First-principles data

compound; system; functional; remark; ¹⁷O C_Q [MHz]
non-crystalline InGaZnO4 formed by cooling at 3 kelvin per picosecond; O atom (bonded to 2 In and 1 Ga at 1.84 to 2.04 Å), undefected host, quenched structure no. 1; HSE06 on r2SCAN geometries; "such values missed their lab check; a learned potential made the glass"; 5.48